Calculated properties

* CuSiAsS (space group R3m, #160), negative charge carriers (e⁻): HSE06 + spin-orbit coupling maximum power factor per unit relaxation time (PF/τ) at 300 K 14 ×10¹⁰ W/(m K² s), maximum power factor per unit relaxation time (PF/τ) at 600 K 53 ×10¹⁰ W/(m K² s), maximum power factor per unit relaxation time (PF/τ) at 900 K 110 ×10¹⁰ W/(m K² s)
* NiAs-type MgSe, negative charge carriers (e⁻): r2SCAN + spin-orbit coupling S (300 K, doping 1e+18 cm⁻³) -429 μV K⁻¹, S (300 K, doping 1e+19 cm⁻³) -237 μV K⁻¹, S (300 K, doping 1e+20 cm⁻³) -87 μV K⁻¹, S (300 K, doping 1e+21 cm⁻³) -47 μV K⁻¹
* SrAg$_2$SiSe$_2$S$_2$ (space group C2, #5), negative charge carriers (e⁻): r2SCAN + spin-orbit coupling (remark: The undoped crystal's own electrons and holes change the coefficient by 10 μV/K or more up to 10¹⁸ per cm³ at 900 K, and the second set's often at heavier doping and lower temperature too. Those values hang on the gap, and on giving electrons and holes the same relaxation time. r2SCAN usually makes a gap too narrow. HSE06 gives these bands a gap of 1.35 eV) maximum PF/τ at 600 K with a Seebeck coefficient of at least 100 μV/K in magnitude 6.1 ×10¹⁰ W/(m K² s), maximum PF/τ at 900 K with a Seebeck coefficient of at least 100 μV/K in magnitude 14 ×10¹⁰ W/(m K² s)
* V2O3 (space group P-1): r2SCAN+U and HSE06 ω$_{LO}$,max 731 cm^-1
* Ti$_2$FeNiSb$_2$ (space group R3m, #160): r2SCAN + spin-orbit coupling (remark: The undoped crystal's own electrons and holes change the coefficient by 10 μV/K or more up to 10¹⁹ per cm³ at 900 K, and the second set's often at heavier doping and lower temperature too. Those values hang on the gap, and on giving electrons and holes the same relaxation time. HSE06 gives these bands a gap of 1.50 eV) n$_i$(600 K) 2.4e+16 per cm³, n$_i$(900 K) 1.8e+18 per cm³
* Ba$_2$MgMoO$_6$ (space group Fm-3m, #225), at 300 K: r²SCAN lattice thermal conductivity κ$_L$ 7.2 W/(m·K), monoisotopic lattice thermal conductivity 7.3 W/(m·K), κ$_{lat}$ (grain size 100 nm) 4.6 W/(m·K), phonon thermal diffusivity D$_{ph}$ 2.9 mm²/s, C$_V$/V 2.50 MJ/(m³ K), anharmonic linewidth/frequency (heat-capacity-weighted, %) 1.8
* La$_2$GeO$_4$(CO$_3$) (space group P-1, #2), at 300 K: r²SCAN lattice thermal conductivity along the a axis within a single 100 nm grain 2.0 W/(m·K), b-axis lattice thermal conductivity of a single 100 nm grain 1.8 W/(m·K), intragrain lattice thermal conductivity along c for a grain size of 100 nm 1.7 W/(m·K)
* C-type Ce$_2$O$_3$: HSE06 ε$_∞$ 3.88, index of refraction 1.97, optical anisotropy Δn 0.000, sub-bandgap reflectance 0.107, electronic polarizability volume 10.3 Å³ per formula unit; vs experiment: Ce2O3 (P-3m1): refractive index = 1.95